Calculated properties

Calculations on Y₂O₂Se (space group P-3m1) with r2SCAN meta-GGA yield an electron effective mass of 0.67 m_e.
With r2SCAN meta-GGA, we obtain for Y5Ir4Si14 (space group P21/c) a mean Bader basin volume (Y) of 14.7 Å³, a mean Bader basin volume (Ir) of 22.8 Å³ and a mean Bader basin volume (Si) of 16.7 Å³.
Calculations on Sc2AgGa2 (space group P4/mbm) with r2SCAN meta-GGA yield an electrons per atom (filled shells, Ga 4p) of 2.6 and a band centre from the Fermi level (filled shells, Ga 4p) of -2.48 eV.
Calculations on La₂Cu₂O₅ (space group Ima2) with r2SCAN meta-GGA yield a magnetic moment of 0.00 μB/atom.
With r2SCAN meta-GGA, we obtain for MnCo₃ (space group P-6m2) a permittivity at 633 nm (ε1) of -7.4 and a permittivity at 633 nm (ε2) of 25.
With r2SCAN+rVV10, we obtain for Ba₃In₂SnBi₆ (space group P-3m1) a field gradient Vzz (In) of -5.87 ×10²¹ V/m², a field gradient's asymmetry (In) of 0.00, a quadrupole coupling size (In) of 110 MHz, a highest NQR line (In) of 18.3 MHz, a field gradient Vzz (Sn) of -5.36 ×10²¹ V/m² and a field gradient's asymmetry (Sn) of 0.00.
Calculations on Cs₃KAs₂O₅ (space group Cm) with r2SCAN meta-GGA yield a volume of 24.2 Å³/atom.
Calculations on Zr₄TiN₅ (space group I4/m) with r2SCAN meta-GGA yield a states at the Fermi level per eV per atom of its element (Zr 4d) of 0.45, a states at the Fermi level per eV per atom of its element (Ti 3d) of 1.25 and a states at the Fermi level per eV per atom of its element (N 2p) of 0.11.
With r2SCAN+rVV10, we obtain for H₃O₂ (space group C2/c) a volume of 7.7 Å³/atom.
Calculations on Cu₁₄AuGa (space group Amm2) with r2SCAN meta-GGA yield a plasma frequency of 6.69 eV, a rms Fermi velocity of 8.42 ×10⁵ m/s, a resistivity times mean free path of 9.85 ×10⁻¹⁶ Ω m², a lowest plasma frequency of 6.54 eV, a highest plasma frequency of 6.90 eV and a resistivity times mean free path along best axis of 9.48 ×10⁻¹⁶ Ω m².
Calculations on PbThF₆ (space group P2/c) with r2SCAN+rVV10 yield a hole mass (at 14° from the normal to the bc plane) of 0.93 m_e, a hole mass (along b) of 3.1 m_e and a hole mass (at 14° from c) of 4.0 m_e.
Calculations on Sr2Pt4AlSi3 (space group P-4m2) with r2SCAN meta-GGA yield a plasma frequency of 4.48 eV, a rms Fermi velocity of 5.22 ×10⁵ m/s, a resistivity times mean free path of 13.4 ×10⁻¹⁶ Ω m², a lowest plasma frequency of 2.84 eV, a highest plasma frequency of 5.10 eV and a resistivity times mean free path along best axis of 10.4 ×10⁻¹⁶ Ω m².